Within r²SCAN, a neutral Fe vacancy in Mn3Fe3Ga2 in Pmmm (Fe-rich) is found to have a formation energy of 1.1 eV.
A neutral vacancy on the yttrium sublattice (VY) in cubic Laves phase YCo$_2$ in Fd-3m (Y-rich) was studied in r²SCAN, where its formation energy equals 0.8 eV.